Simulation summary

| crystal | case | theory | remark | O-O bond length (min) [Å] | largest bonded O–O distance [Å] | height h above the top non-H atom of the adsorbate-free slab [Å] |
|---|---|---|---|---|---|---|
| (2×2)-O/Ru(0001) (0.25 ML, hcp hollow) | O atom (bonded to 2 O) of intact adsorbed O3, at a coverage of 0.99/nm² | r²SCAN+rVV10 | at best metastable, as a reacted form is lower | 1.38 | 1.47 | 1.5 |
| (100)-oriented Si₀.₅Ge₀.₅ in the 2×1 dimer reconstruction with one chemisorbed H at every dimer atom | O atom (bonded to 2 O) of intact adsorbed O3, at a coverage of 0.82/nm² | r²SCAN+rVV10 | one random arrangement of the alloy; at best metastable, as a reacted form is lower; a bond of the surface opens | 1.47 | 1.48 | 2.1 |